* protolytic elimination of HF from MoF6 + CH3SH to form Mo(CH3S)F5 in the gas phase: transition-state theory with Eckart tunneling on CCSD(T)//ωB97X-D3(BJ) (remark: the same calculation in ωB97M-V missed its lab check on rates; its basis overbinds saddles with such heavy atoms, so the barrier is probably too low) log10(k∞/cm³ molecule⁻¹ s⁻¹) at 100 °C -23.3, log10(k∞/cm³ molecule⁻¹ s⁻¹) at 200 °C -21.4, log10(k∞/cm³ molecule⁻¹ s⁻¹) at 300 °C -20.1, log10(k∞/cm³ molecule⁻¹ s⁻¹) at 400 °C -19.2
* (-111) surface of β-ZrF4, ligand transfer F* + Zn(C2H5)2 → C2H5* + ZnF(C2H5), which hands C2H5 to a top Zr atom (originally bonded to 6 F), 1.80 nm² supercell: HSE06-D3(BJ)//r²SCAN+rVV10 (remark: not checked against measurements; the product has a lower form) overall reaction energy, separated reactants to separated products 1.80 eV, reaction energy of the product desorption step 2.16 eV
* x = 1.75 composition of a-SiOₓ modeled by Si40O70, reaction Si-O + H2 → Si-H + H-O of one molecule with one Si-O bond, for one 1.63 Å Si–O bond selected for low product energy, attacked Si coordinated by 4 O, leaving O by 2 Si, Si–O–Si angle 139°: PBE0-D3(BJ) on r²SCAN+rVV10 geometries (remark: the same calculation in r2SCAN+rVV10 missed its lab check on reaction energies; the glass is a bond-switching model) reaction energy ΔE referenced to the isolated molecule and the bare glass, negative if favorable 0.30 eV
* purple plague (Fm-3m), vacancy-mediated Y diffusion, replacing aluminum, with an aluminum-site vacancy as its partner: DFT-r2SCAN (remark: not checked against measurements; activation energies built on it missed their lab check) activation energy for migration in three dimensions 1.21 eV, highest saddle-point energy for solute jumps, relative to the most stable solute–vacancy pair 0.08 eV
* wurtzite ZnO (P63mc), Na on Zn's site next to S on O's site, in its lowest form at each charge: DFT-r2SCAN (remark: one charge would lose its carrier to a band; not checked against measurements) ε(3+/+) − Ev -0.18 eV, ∂(ε(+3/+1) − E_VBM)/∂P -32 meV/GPa, pressure coefficient of the depth of the (+3/+1) charge transition level below the conduction band edge 42 meV/GPa
* wurtzite AlN (P63mc), Sb on N's site, charge +2, spin 1, about Cs symmetry: PBEsol on HSE06 geometries sum of Al atomic spin populations 0.37 electrons, sum of N atomic spin populations 0.84 electrons, sum of Sb atomic spin populations 0.79 electrons
* ferroelectric orthorhombic (Pca2_1) Hf0.5Zr0.5O2(111) sandwiched between short-circuited Ir(111) electrodes, 6 cation planes thick, ordered alloy, fcc Ir strained to fit the film, abrupt single-domain model, polarization counted from cubic fluorite, with 1/2 O removed and 1/2 N added for each outermost cation at its top interface, polarized away from the top interface: r²SCAN+rVV10 (remark: not checked against measurements) Φn(top interface) − Φn(stoichiometric top interface) -0.15 eV
* a single Au adatom on bare CoSi2(111), ending in a Si-Co-Si trilayer: RPBE (remark: the same calculation in r2SCAN+rVV10 missed its lab check on barriers) hopping barrier along the easiest diffusion direction 0.386 eV
* single V adatom on the Rh(100) surface: DFT-PBEsol (remark: the same calculation in r2SCAN+rVV10 missed its lab check on metal adatoms) adatom binding energy relative to the free atom (negative = bound) -6.479 eV
* Pd (isolated adatom) on ZrO2 (monoclinic, bare (-111) face): transition-state theory on rev-vdW-DF2 with r²SCAN+rVV10's prefactor (remark: the same calculation in r2SCAN+rVV10 missed its lab check on barriers) surface-diffusion hop rate per path, lowest-barrier direction, 25 °C 6600 s⁻¹, surface-diffusion hop rate per path, lowest-barrier direction, 100 °C 370000 s⁻¹, surface-diffusion hop rate per path, lowest-barrier direction, 250 °C 3.7e+07 s⁻¹, surface-diffusion hop rate per path, lowest-barrier direction, 400 °C 4.8e+08 s⁻¹
* α-Al2O3 (R-3c), Ga on Al's site next to Mg on Al's site, charge +2, spin 3/2, about C1 symmetry, nucleus: O with 3 Al at 1.90 to 2.00 Å, with the most spin: DFT-HSE06 Np↑ − Np↓ in the atom's PAW sphere 0.659 electrons
* dicobalt hexacarbonyl tert-butylacetylene adsorbed on bare Pd(111), coverage 0.61 per nm², intact: vdW-DF2 (remark: partly dissociated, with a bond stretched by over 18%) shortest adsorbate–surface C–Pd distance 2.07 Å
* amorphous indium gallium zinc oxide with an atomic ratio of In:Ga:Zn = 1:1:2, O atom (bonded to 1 Ga and 2 Zn at 1.82 to 1.91 Å), quenched, defect-free, sample ID 8: HSE06 on r²SCAN geometries (remark: such values missed their lab check; a learned potential made the glass) ¹⁷O quadrupole coupling constant (C_Q) 4.64 MHz
* hydroxylated h-La2O3(0001) (10.0 OH nm⁻²), band of the O-H stretch of weakly hydrogen-bonded OH bonded to three La (the lower in wavenumber of 2 such; one mode per cell), 1.2 nm² surface cell: DFT-PBEsol (remark: not checked against measurements; one of several forms of this termination; rough, from few k-points) in-plane infrared intensity Ix + Iy per cell 61 km/mol
* interstitial H near the Si(111)/Si3N4 interface, z = 0.9 Å into a-Si3N4 (z = 0 at interface 1), nearest bonded atoms 1 N at q = +1 and 1 N at q = -1: DFT-r2SCAN (remark: one site in one model; a metastable level in HSE06; the H stays a proton, with its electrons on the stack's own atoms; the same calculation in HSE06 missed its lab check) E(0/-1) − EV, with EV of Si 0.73 eV
* nickel thermal ALD on Ni(111), metal precursor Ni(CH2CHCH2)2, co-reactant 1,3-C6H8 (1,3-cyclohexadiene), doses: 10 Pa for 2 s then 100 Pa for 10 s, with 5 s purges, chd: 1,3-cyclohexadiene: a mean-field microkinetic model on r²SCAN+rVV10//rev-vdW-DF2 (worse than guessing on published processes) (remark: this model missed its lab check; the model has no sink for the precursor's carbon, so any that stays limits growth; no sign that the precursor is stable) high-temperature end of the ALD window for a scan from 50 to 400 °C 50 °C
* hexagonal germanium dioxide, H(i)-V(Ge) complex, charge -3, C1 symmetry, local vibrational mode: the highest of 3, mainly a stretch of O-H: PBEsol at r²SCAN's lattice (remark: rough, as the stretch pulls hard on its neighbours) harmonic vibrational frequency (72-site supercell, single k-point) 1484 cm-1
* Si dangling bond bonded to two Si atoms and one Ge atom near the SiO2/strained Si0.5Ge0.5(001) interface, Si0.5Ge0.5 at the in-plane lattice constant of Si, 0.8 Å into the Si0.5Ge0.5 from interface 2, total charge 0, reaction: Si-H + H2O → Si-OH + H2: RPBE (remark: one path at one site in one model; not checked against measurements) forward reaction barrier 1.11 eV, reverse barrier 1.31 eV, reaction energy -0.21 eV
* gas-phase insertion reaction of GeH2 with SiHCl3 giving GeH2ClSiHCl2: CCSD(T)//ωB97X-D3(BJ) heat of reaction ΔH at 298 K -144.5 kJ/mol
* bare Mo(110), band of the twist of CH2 bonded to C and three Mo (mixed with the rock of CH3 bonded to C; antisymmetric deformation of CH3 bonded to C; one mode per cell) at the reacting site before the step Et* + H* → C2H6 (earlier: C2H6 dissociates at a bond to H), 1.1 nm² cell: rev-vdW-DF2 (remark: such values missed their lab check in r2SCAN+rVV10) ω_harm 1128 cm-1
* substitutional W on an Ga site near the amorphous HfO2/amorphous InGa3Zn2O8 interface, a-InGa3Zn2O8 side, 0.9 Å from interface 2, site with 4 O nearest neighbors: HISS (remark: one site in one model; shallow levels aren't counted; includes a wider rearrangement of the stack) stable charge state at the VBM of amorphous InGa3Zn2O8 3 e, stable charge state with the Fermi level at the conduction band minimum of a-InGa3Zn2O8 2 e
* 1 ML H(fcc)/Ru(0001), Ga atom (in a molecule with no bond to the surface; bonded to 3 C) of intact adsorbed GaEt3, at a coverage of 0.99/nm²: PBEsol ΔSCF on r²SCAN+rVV10 geometries (remark: its lab check passed, but had no case like this; its calibration, in a metal, may not carry over; a charge-transfer final state, so the main line may lie higher) Ga 2p3/2 core-level binding energy relative to EF (calibrated against one experimental peak) 1116.06 eV
* stibnite Sb2S3 (Pnma), Si on Sb's site, on the 4c site with 5 S neighbours at a mean 2.70 Å: r²SCAN+rVV10 Bader charge of the Si atom in charge state +1 2.65 e, Bader charge of the Si atom in charge state -1 1.23 e
* gaseous VO(OH)3, name: trihydroxooxovanadium: binary-encounter-Bethe (BEB) theory on G0W0 levels//ωB97X-D3(BJ) (remark: not checked against measurements) maximum total electron ionization cross section σ_max 11.1 Å², electron energy at the ionization cross section maximum 96 eV
* a free-standing (101) film of 6 cation layers cut from tetragonal (P42/nmc) ZrO2, indexed on a 3.6 × 3.6 × 5.2 Å cell, 1×2 cell, bare, doped with 2 La for Zr and 1 O vacancy per 91 Å² cell, dopants in the second cation layer: one-shot HSE06 on r²SCAN+rVV10 orbitals and geometries (remark: not checked against measurements) energy to incorporate lanthanum from hexagonal La2O3 while expelling monoclinic ZrO2 -0.496 eV per La
* interstitial H near the Ge(001)/GeO2 interface, amorphous GeO2 layer, 1.9 Å away from interface 2, bonded to 1 oxygen when the charge is +1 and to 1 germanium when it is -1: DFT-HSE06 (remark: one site in one model; one charge is only metastable; its rebonding leaves an atom further out short of a bond; this method missed its lab check; includes rebonding) ΔQ (+1/-1) 15.8 amu^½ Å
* rock-salt TaC (Fm-3m), Cu on Ta's site next to a vacancy of Ta, in the lowest form on its migration path: RPBE (remark: a rival form or path lies close; not checked against measurements) defect relaxation volume -2.9 Å3
* α-quartz SiO2(0001) with 9.7 F per nm², after adsorbing 5.6 HF per nm², 1.44 nm² cell: r²SCAN+rVV10 (remark: a rebuilt layer, which a real surface needn't reach; from a provisional projection) mean ICOHP per F-Si bond, added F with 1 Si neighbors -9.20 eV, mean ICOBI per F–Si bond, added F with 1 Si neighbours 0.68
* CO2 on OH/H-terminated Ge(100)-(2×1), one of each per dimer, with the OH groups all on one side of the dimer row, coverage 0.78 × 10¹⁴ cm⁻², molecular state: ωB97M-V//r²SCAN+rVV10 (remark: not checked against measurements) energy of adsorption, negative when adsorption is favorable -0.33 eV
* C2H6 adsorbed on the clean m-HfO2(001) surface, coverage 0.95 × 10¹⁴ cm⁻², molecular state: r²SCAN+rVV10 (remark: the surface is metastable, as it has a lower form) surface distortion energy 0.05 eV, adsorbate contribution to the deformation energy 0.03 eV, interaction energy of the strained adsorbate and surface in the distortion/interaction analysis -0.49 eV, Ec^nl contribution to E_ads -0.21 eV
* rutile TiO2 codoped with 2 Sc_Ti and 1 Mo_Ti per 16 f.u., minimum-energy configuration among those tried, full stress relaxation, space group 42 (Fmm2): r²SCAN+rVV10 (remark: not checked against measurements; the rutile cell can't hold a distortion that may lower it; functionals give different space groups) mean titanium–ligand distance 1.955 Å, shortest Ti bond length 1.829 Å, effective number of neighbours coordinating titanium 5.8, maximum displacement d_max of Ti from its ideal site 0.14 Å, mean scandium–ligand distance 2.058 Å, shortest Sc bond length 2.032 Å
* the reaction Ni(tmeda)Cl2* + AlCl3* → Ni(tmeda)Cl* + AlCl4* on Al-terminated Ni2Al3(10-11), tmeda: tetramethylethylenediamine: rev-vdW-DF2 (remark: this method missed its lab check; the path may rise further; a much lower path may exist; only an estimate, as no saddle converged) activation energy Ea (reference: reactants adsorbed separately) 1.53 eV